Simulation summary

tetragonal PbTiO3 [P4mm], interstitial W; DD-RSH-CAM (remark: the guest may have taken a host atom's site; this charge state isn't settled); dNN(W–O) at q = +6: 1.74 angstrom; dNN(W–O) at q = +5: 1.74 angstrom; dNN(W–O) at q = +3: 1.72 angstrom